DFT results

hexagonal Ga1 Mg1 Zn1 in P$\bar{6}$m2, In replacing Zn (In$_\text{Zn}$), 1 in 12; r2SCAN+D3(BJ) (remark: doubtful: the cell's symmetry or starting geometry may have kept it from a lower structure); ΔE$_{sub}$: 0.3 eV
triclinic Cs3 Mn1 O3 in P1, Ba replacing Cs (Ba$_\text{Cs}$) (5-fold site), 1 in 12; PBEsol (remark: doubtful: it includes the strain energy of another functional's geometry); ΔE$_{sub}$: -0.6 eV